Calculated properties

Br6CsCuZr [P1, #1], element: Cu, temperature: 600, vacancies: 0 | PET-MAD, by classical dynamics (remark: an upper limit) | log₁₀ of the copper tracer diffusion coefficient D* (or its upper limit) in the pristine crystal at 600 K, from MD with a universal interatomic potential -6.07 cm²/s | universal-MLIP MD log₁₀(σ) for Cu ion conduction in the defect-free lattice at T = 600 K (value or upper bound) -2.12 S/cm